formula  space group  system  functional  remark  result
AlZn2Ca  R-3m  -  PBEsol  -  mean density of states in a window of roughly ±0.2 eV centred on E_F 0.441 states/eV per atom; mean carrier speed at the Fermi energy 7.044 10⁵ m/s; G_H 28.59 GPa; modulus of elasticity (Hill average) 72.35 GPa; elastic tensor component C11 123.3 GPa; elastic tensor component C12 38.35 GPa
GaAg2BSSe3  P1  +2% biaxial strain in the (001) plane  PBEsol+D3(BJ)  -  cell volume per atom 19.9 Å³/atom
Ba2GeO4  I4/mmm  -  PBEsol  doubtful  κ_L along the c axis at 300 K 4.458 W/m·K
BiHgKBr3Cl3  P1  -  MACE-MPA-0 (machine-learned potential)  -  compression modulus 7 GPa
Mg3CaSe4  Cm  -  HSEsol  -  cell volume per atom 27.8 Å³/atom
LaPdCu2  R3m  -  SevenNet-l3i5 (machine-learned potential)  -  cell volume per atom 19.3 Å³/atom
CaBa4Se5  R-3m  -  MACE-MPA-0 (machine-learned potential)  without LO-TO splitting  highest optical phonon frequency at Γ 200 cm^-1
CsRbPb2I6  Pmn21  -  PBEsol  -  electron effective mass m* 0.48 mₑ